Computed values

monoclinic HfO₂, substitutional Ca impurity at the Hf site neighboring a substitutional Sn impurity at the Hf site, charge -1, spin 1/2, about C1 symmetry, nucleus: Hf with 7 O at 2.04 to 2.21 Å, 3.14 Å from the atom with the most spin / HSE06 (remark: this charge is never the stable one) / spin density integrated over the atom's Voronoi cell: -0.005 electrons / Nd↑ − Nd↓ in the atom's PAW sphere: -0.004 electrons
4H-SiC (P6₃mc), substitutional Be impurity at the Si site neighboring a substitutional Mg impurity at the Si site, 4H polytype, charge -1, spin 1/2, on the hexagonal site of Si and the hexagonal site of Si, about C1 symmetry, nucleus: C with 3 Si at 1.85 to 1.87 Å and 1 Mg at 2.17 Å, with the most spin / r2SCAN on HSE06 geometries (remark: may be spin-contaminated) / spin density integrated over the atom's Voronoi cell: 0.478 electrons
diamond cubic Si, substitutional Te neighboring substitutional Te, charge +1, spin 1/2, about C3v symmetry, nucleus: Si with 3 Si at 2.33 to 2.35 Å and 1 Te at 2.57 Å, 4.88 Å from the atom with the most spin, mean of 3 alike / DD-PBE0 on HSE06 geometries (remark: probably depends on the cell's size) / spin density integrated over the atom's Voronoi cell: 0.011 electrons
HfZrO4 (Pc), Cr on Hf's site, polar orthorhombic phase, Hf and Zr in alternate (001) planes, charge -1, spin 3/2, about C1 symmetry, nucleus: Cr with 6 O at 1.94 to 2.21 Å, part of the defect and with the most spin / DD-PBE0 on HSE06 geometries / spin density integrated over the atom's Voronoi cell: 2.880 electrons